Calculated properties

[DFT-PBEsol] ordered AgBS₀.₅Se₁.₅ (space group No. 5): minimum optical phonon frequency ω_min at the Γ point (imaginary modes negative) = 34.98 cm^-1, average high-frequency dielectric constant = 9.208, long-wavelength refractive index n_∞ averaged over polarisation directions = 3.034
[hybrid DFT (HSE06)] AlIn₃Sc₂N₆ (space group No. 157), point defect As_N (next to 3 In and 1 Sc), 1 of 18 replaced (remark: doubtful: it includes the strain energy of another functional's geometry): energy of substitution = 1.91 eV
[GAM] TiZr₂Si₂(100) (space group No. 127), d_slab = 3.4 Å: density of states within about 0.2 eV of the Fermi energy = 1.480 states/eV per atom
[r2SCAN+D3(BJ)-ATM+SOC] ScPtGa (space group P31m): density of states within about 0.4 eV of the Fermi energy = 0.525 states/eV per atom
[PET-OMat-S (machine-learned potential)] Al₂AgCo (space group No. 119), point defect Ni_Co, 1 of 9 replaced: energy of substitution = -0.36 eV
[DFT (r2SCAN)] Ba₄TeI₄ (space group No. 12): formation energy = -1.96 eV/atom
[DFT-PBEsol] SnCs₂Br₄I₂ (space group No. 139): shear modulus (VRH average) = 5.60 GPa, Hill-averaged Young's modulus = 14.36 GPa, C11 = 18.57 GPa, C12 = 5.48 GPa, C13 = 8.99 GPa
[optB88-vdW] Al₂Rh₆B(111) (space group No. 225), d_slab = 9.0 Å (remark: doubtful: it includes the strain energy of another functional's geometry): surface formation energy = 2.03 J/m^2
[DFT (r2SCAN)] In₂Ni₆N (space group No. 225), point defect Sn_In, 1 of 8 replaced: density of states within about 0.4 eV of the Fermi energy = 0.577 states/eV per atom
[DFT (r2SCAN)] InScSe₂(112̄0) (space group No. 166), d_slab = 5.8 Å: electron affinity χ = 3.85 eV
[DFT-PBEsol] ordered Cs₀.₈K₀.₂H (space group No. 166): calculated E_g (direct) = 2.123 eV
[hybrid DFT (HSE06)] Hf5Ru6Sn (space group Immm), (001) surface, 6.8 Å film: density of states within about 0.2 eV of the Fermi energy = 0.480 states/eV per atom
[DFT (r2SCAN)] tetragonal TiPbO₃ (space group No. 99), point defect Lu_Ti, 1 of 8 replaced: unit-cell parameter a = 3.859 Å, average distance from the dopant site to its 5 nearest neighbors = 2.136 Å
[r2SCAN+SOC] RuH (space group Fm-3m), (110) surface, 9.8 Å film: WF = 4.41 eV
[hybrid DFT (HSE06)] NiPd₂ (space group No. 2): net magnetization = 0.58 μ_B/atom
[DFT (r2SCAN)] Ga₂In₄P₃As₃ (space group No. 6): unit-cell parameter a = 7.184 Å, cell length b = 4.139 Å, length of lattice vector c = 10.16 Å
[hybrid DFT (HSE06)] In₄ZnPd(101) (space group No. 123), d_slab = 7.4 Å: density of states within about 0.2 eV of the Fermi energy = 0.424 states/eV per atom
[DFT (r2SCAN)] HfMg₂O₄(100) (space group No. 12), d_slab = 10.6 Å: E_vac − E_VBM = 6.60 eV
[hybrid DFT (HSE06)] ordered Hf₀.₂₅Zr₀.₇₅MnRhGe (space group No. 215): volumetric mass density = 9.811 g/cm³, mean NN distance = 2.660 Å, unit-cell parameter a = 6.150 Å, average distance d_avg from Zr to the 8 nearest atoms = 2.665 Å, average distance d_avg from Hf to the 8 nearest atoms = 2.657 Å
[HSE06+D3(BJ)] ordered Hf₀.₆Ti₀.₄S₀.₄Se₁.₆ (space group No. 12), point defect S_Se⁰ (site 3 of 4), periodic cell with 45 atoms: calculated largest spacing between adjacent energy levels near the Fermi level = 0.758 eV, calculated electronic gap between occupied and empty levels = 0.758 eV
[hybrid DFT (HSE06)] ordered Mg₀.₇₅Hg₀.₂₅Te (space group No. 215): volume = 34.1 A^3/atom
[optB88-vdW] AuSr₂(001) (space group No. 58), d_slab = 4.5 Å: density of states within about 0.2 eV of the Fermi energy = 0.855 states/eV per atom
[DFT (LDA)] TaZrSi(001) (space group No. 139), d_slab = 7.3 Å: WF = 2.97 eV
[rMS-RPBEl] In₃Rh₂Sc₃(101̄0) (space group No. 189), d_slab = 12.8 Å: WF = 3.31 eV